Computed values

compound & system & theory & remark & ΔE relative to the polar Pca2_1 phase [meV per formula unit] \\
\hline
antipolar orthorhombic (Pbca) HfO2 with La on 12.5% of the cation sites and compensating vacancies on 3.12% of the O sites, with the dopants filling adjacent cation planes in turn, normal to the polar phase's a axis & stress-free, Hf28La4O62 cell & HSE06 on r²SCAN+rVV10 geometries & not checked against measurements & -17.8 \\
monoclinic Hf0.5Zr0.5O2, space group P21/c, doped with chromium (12.5% of cation sites) and containing 3.12% compensating oxygen vacancies & fully relaxed, single Hf14Zr14Cr4O62 SQS & r²SCAN+rVV10 & not checked against measurements & -47.4 \\
monoclinic Hf0.25Zr0.75O2, space group P21/c, doped with aluminum (6.25% of cation sites) and containing 1.56% compensating oxygen vacancies & fully relaxed, single Zr23Hf7Al2O63 SQS & r2SCAN & not checked against measurements & -47.1 \\
tetragonal (P42/nmc) Hf0.25Zr0.75O2 doped with 3.12 at.% Si (cation basis) & fully relaxed, single Zr24Hf7SiO64 SQS & r2SCAN & the same calculation in r2SCAN+rVV10 missed its lab check & -5.4 \\
non-polar orthorhombic Hf0.75Zr0.25O2 (space group Pbcn) doped with 12.5 cat.% Ga and charge-balanced by oxygen vacancies on 3.12% of oxygen sites & fully relaxed, single Hf21Zr7Ga4O62 SQS & r2SCAN & not checked against measurements & 29.4 \\
tetragonal (P42/nmc) Hf0.5Zr0.5O2 co-doped with Al on 3.12% and Gd on 3.12% of the cation sites, with compensating vacancies on 1.56% of the O sites & fully relaxed, single Hf15Zr15AlGdO63 SQS & HSE06 on r²SCAN+rVV10 geometries & the same calculation in r2SCAN+rVV10 missed its lab check & 13.5 \\
Mg-W co-doped m-ZrO2 (P21/c), 3.12 cat% Mg and 3.12 cat% W & fully relaxed, single Zr30MgWO64 SQS & HSE06 on r²SCAN+rVV10 geometries & not checked against measurements & -59.4 \\
La-doped m-ZrO2 (space group P21/c), 6.25 cat.% La, with 1.56% compensating and 3.12% uncompensated vacancies on the O sites & fully relaxed, single Zr30La2O61 SQS & r2SCAN & not checked against measurements & -21.0 \\
antipolar orthorhombic (Pbca) HfO2 with S on 1.56% of the anion sites & Hf32O63S periodic cell, no epitaxial constraint, relaxed lattice & r²SCAN+rVV10 & not checked against measurements & -21.5 \\
Ga-doped tetragonal (P42/nmc) Hf0.25Zr0.75O2 with Ga on 12.5% of cation sites and compensating vacancies on 3.12% of O sites & fully relaxed, single Zr21Hf7Ga4O62 SQS & r²SCAN+rVV10 & this method missed its lab check; the polar phase is strongly distorted; the tetragonal cell is distorted, and is tetragonal only on average & -37.6 \\